formula, space group, case, method, remark, result
monoclinic ordered InAs0.625Sb0.375, "Pm, no. 6", "Ga replacing In (site 8 of 8), substitution level 1/16", LDA, doubtful: it includes the strain energy of another functional's geometry, substitutional energy -0.03 eV
TaNb6MoC4, P3m1, "neutral Nb-on-Mo antisite, 48-atom cell, from the pure elements", PBEsol, -, formation energy -0.48 eV
hexagonal Ag5 Pt1, "P-6m2, no. 187", "Cu replacing Ag (site 2 of 3), substitution level 1/20", SevenNet-0 (machine-learned potential), -, substitutional energy 0.29 eV
tetragonal Fe2 Mn1 Pt1, "I4/mmm, no. 139", -, PBEsol, not the ground state, DOS within ~0.4 eV of EF 1.138 states/eV per atom; spin polarization near EF 3.04 %; maximum site-projected spin moment 3.091 Bohr magnetons
TiSn2S2Se4, Cm, "P substituting for Se (site 1 of 4), 1 in 12", PET-OMat-S+D3(BJ) (machine-learned potential), -, substitutional energy 1.56 eV
orthorhombic Ge4 La2 Pd1 Rh1(110) surface, "Amm2, no. 38", 7.7 Å slab, HISS, -, DOS within ~0.2 eV of EF 0.340 states/eV per atom
tetragonal Sb2 Sr1 Zn1, "P4/nmm, no. 129", "Ca replacing Sr, substitution level 1/8", optB88-vdW, doubtful, DOS within ~0.4 eV of EF 0.172 states/eV per atom
rhombohedral I1 Li2 Ni1 O6, "R3, no. 146", "neutral Li-site vacancy (6-fold site), simulation box of 40 atoms", r2SCAN, -, DOS within ~0.4 eV of EF 0.208 states/eV per atom; spin polarization near EF 62.53 %; total magnetization of the cell 3 Bohr magnetons; maximum site-projected spin moment 0.978 Bohr magnetons
Sc6RuP2, P31m, "Zr substituting for Sc (11-fold site), 1 in 18", HSE12s, -, DOS within ~0.4 eV of EF 0.603 states/eV per atom
Mg1 Ni2 Zr1, -, "(110) slab, approximately 9 Å thick, with Al on the outermost Mg sites", vdW-DF-cx, -, DOS within ~0.2 eV of EF 0.688 states/eV per atom
trigonal Co2 Fe2 Ni1 Pt1(10-10) surface, "P-3m1, no. 164", 14.0 Å slab, HSEsol, doubtful: it includes the strain energy of another functional's geometry, specific surface energy 2.46 J/m2
tetragonal Ge2 Ni2 Sm1(100) surface, "I4/mmm, no. 139", 4.1 Å slab, BEEF-vdW, -, magnetic moment 1.18 μB per atom